AlPO4 (P6222): calculated and measured properties

Lattice constant a. Calculations give 5.118 Å with HSE06. Measurements give 5.029 Å (high-quartz, high-temperature form).

Lattice constant c. Calculations give 11.26 Å with HSE06. In the lab it is 11.05 Å (high-quartz, high-temperature form).